DFT results

1. HgSnSe (Cmme): r²SCAN+rVV10 modulus of rigidity (G) 11 GPa, modulus of elasticity in tension 30 GPa
2. Th2MoN3 (Immm): r2SCAN meta-GGA formation energy -1.44 eV/atom
3. Sr4Ni3O10 (P21/c), (010) surface: the study of adsorption in HSE06 (starting from r²SCAN's structures) E_ads(H) from HSE06 -3.08 eV
4. ilmenite-type ZnTiO3: r2SCAN meta-GGA modulus of rigidity (G) 63 GPa, modulus of elasticity in tension 170 GPa
5. Ta3Ru2P2 (I4/mmm), ISPIN = 1: r2SCAN meta-GGA formation energy -0.51 eV/atom
6. Na8Ta9N18 (C2/m), (100) surface: r2SCAN meta-GGA surface energy σ 0.89 J m⁻²
7. SbO(AsO4) (P4/n): r²SCAN+rVV10 bulk elastic modulus 118 GPa
8. NaSbTe2 (C2/c): r²SCAN+rVV10 volumetric mass density 5.14 g/cm^3, formation energy with respect to competing phases 7 meV atom⁻¹, E_coh per atom 2.76 eV/atom [experiment: NaSbTe2 (cubic, Fm-3m): density 5.24 g/cm³ (calculated from lattice parameters; quenched, metastable)]
9. MgAuTe2 (P-3m1), (11-23) surface: r²SCAN+rVV10 surface energy σ 0.20 J m⁻²
10. TaVN2 (P-6m2): r2SCAN meta-GGA volumetric mass density 11.10 g/cm^3, formation energy with respect to competing phases 70 meV atom⁻¹, E_coh per atom 6.84 eV/atom, density of states at the Fermi energy 0.05 per eV per atom
11. Tl4Y7UCl28 (P1), gap: HSE06, wavelength: 589, thickness: 500: r²SCAN+rVV10 with independent particles and HSE06's gap, at long wavelengths long-wavelength refractive index (IPA) 1.86, long-wavelength birefringence in the independent-particle approximation 0.042
12. Nd8BiO4(AsO4)7 (P1): r2SCAN meta-GGA formation energy -2.48 eV/atom
13. Ta5S (P4/nmm): r²SCAN+rVV10 net spin moment 0.00 μB per atom
14. HfCr2 (Fd-3m): r2SCAN meta-GGA maximum on-site magnetic moment 2.03 μ_B, spontaneous magnetization 0.00 T, absolute DOS spin polarization at EF 0.00 %
15. Pd4Ag3Hg (C2/m): r2SCAN meta-GGA modulus of rigidity (G) 38 GPa, modulus of elasticity in tension 105 GPa
16. Ni16GaSi31 (I-43m): DFT-LDA modulus of rigidity (G) 56 GPa, modulus of elasticity in tension 152 GPa
17. RbCuBeTe2 (I-4m2): r²SCAN+rVV10 net spin moment 0.00 μB per atom
18. L12 HfAl3 (Pm-3m): DFT (PBEsol) net spin moment 0.00 μB per atom
19. BaBeO2 (Cmce): r2SCAN meta-GGA bulk elastic modulus 107 GPa
20. Na2Mg5B4N8 (C222): HSE06 hybrid DFT calculated smallest direct band-gap energy Eg,dir 3.88 eV
21. VAl2Ge (I4/mmm): r2SCAN meta-GGA V/N 14.8 A^3/atom
22. KTlGa2S4 (C2/c): r2SCAN meta-GGA formation energy -1.01 eV/atom
23. CsIrPtSiAs (C2221): r2SCAN meta-GGA V/N 24.2 A^3/atom
24. ZnFe7O12 (P-1): r²SCAN+U formation energy with respect to competing phases 40 meV atom⁻¹
25. K2Ca2(SO4)3 (P212121): r2SCAN meta-GGA net spin moment 0.00 μB per atom
26. LiCd12Zn3HTe15 (R3m), (31-42) surface: r2SCAN meta-GGA (remark: perhaps lowered by a distortion) surface energy σ 0.35 J m⁻²
27. Ir5Si4 (P21/m), (100) surface: r2SCAN meta-GGA surface energy σ 2.10 J m⁻²
28. Li3Zn4NbSe4S4 (P-4), (110) surface: r2SCAN meta-GGA surface energy σ 0.56 J m⁻²
29. ZnAl2GeAs4 (P-42m): r2SCAN meta-GGA V/N 22.7 A^3/atom
30. CoNiGe (P63/mmc): r2SCAN meta-GGA net spin moment 0.00 μB per atom
31. Dy3Sc2Ga3O12 (I41/acd): r2SCAN meta-GGA (remark: 4f moments left out) net spin moment 0.00 μB per atom
32. Sr2CrRuO8 (I-4m2): r2SCAN meta-GGA volumetric mass density 3.94 g/cm^3, formation energy with respect to competing phases 20 meV atom⁻¹, E_coh per atom 5.17 eV/atom